DFT results

| Formula | Symmetry | Method | Interband ε2 at 3 eV | Interband ε2 at 5 eV |
|---|---|---|---|---|
| Ru2CrAl | P4/mmm, #123 | DFT (r2SCAN) | 21 | 9.5 |